Compound	System	Functional	Remark	Transition-state Bader charge of the reacting Ir atom [e]	Transition-state Bader charge of the reacting C atom [e]	Transition-state Bader charge of the reacting F atom [e]
clean Ir(111)	etch step CHF3(g) → CHF2 (on 1 Ir) + F (on 1 Ir) (CHF3 breaking its C-F bond), 1.02 nm² cell	r2SCAN+rVV10	a structure isn't fully relaxed	0.27	1.52	-0.61